DFT results

| crystal | space group | functional | result |
|---|---|---|---|
| Ba2Ca2Au4AsP3 | Cm, monoclinic | DFT (PBEsol) | transverse speed of sound in a polycrystal 2.182 km/s; elastic Debye temperature 255.0 K |
| Ta4WMo | Amm2, orthorhombic | PET-OMat-S (machine-learned potential) | bulk modulus 211 GPa |